A thin film exposing the (110) face of CrMnAl₂ (thickness of about 10 Å, with substitution of the outermost Al by Cd) was studied in r2SCAN, where its density of states within about 0.2 eV of the Fermi energy equals 0.551 states/eV per atom.